WRbO3 in No. 221 was studied in r²SCAN+rVV10, where its K0 equals 226 GPa. Within r²SCAN, PaP2 in No. 129 is found to have a K0 of 129 GPa. Within r²SCAN, TaS2Br2 in C2/m is found to have a K0 of 18 GPa. ZnCu8Si in No. 139 was studied in r²SCAN, where its K0 equals 149 GPa. HfNb3Se2 in C2/m was studied in r²SCAN+rVV10, where its K0 equals 93 GPa. Mo4TaC5 in No. 194 was studied in r²SCAN, where its K0 equals 352 GPa. Y2Si4N7 in No. 1 was studied in r²SCAN, where its K0 equals 142 GPa. Within r²SCAN, VAuO3 in No. 63 is found to have a K0 of 35 GPa. Within r²SCAN+rVV10, Zn3Li3Rb3TeS5 in No. 44 is found to have a K0 of 33 GPa. Y7Cu16Sc8GaTe32 in Cm was studied in r²SCAN, where its K0 equals 45 GPa. Mn2Ho2O7 in No. 44 was studied in r²SCAN+U, where its K0 equals 193 GPa. Sc4Ti4WRu6Ir in Fm-3m was studied in GGA-PBEsol, where its K0 equals 190 GPa. ThBaSbS in No. 129 was studied in r²SCAN+rVV10, where its K0 equals 64 GPa. Zn3Mg3Li8S10 in No. 25 was studied in r²SCAN, where its K0 equals 56 GPa. Within r²SCAN+rVV10, ReCuAgCl6 in No. 4 is found to have a K0 of 30 GPa. Ga2ZnTi in No. 131 was studied in r²SCAN, where its K0 equals 119 GPa.